First-principles data

r2SCAN+rVV10 predicts that C13H18N2OS (Cc) has a mean electron mass of 15.00 m_e. r2SCAN+rVV10 gives C8H12CdCl2N6O6 (P-1, triclinic) a mean electron mass of 31.00 m_e. r2SCAN gives KTP-type KSnO(AsO4) a mean electron mass of 0.41 m_e. r2SCAN gives In6S7 (P21/m) a mean electron mass of 0.43 m_e. r2SCAN+U gives PbMnTeO6 (P312) a mean electron mass of 1.80 m_e. r2SCAN predicts that sodalite-type Ca4Al6O12Te has a mean electron mass of 0.40 m_e. r2SCAN+rVV10 gives NdPaSe4 (C2/m, monoclinic) a mean electron mass of 4.60 m_e. r2SCAN gives double perovskite LiSm2OsO6 a mean electron mass of 3.80 m_e.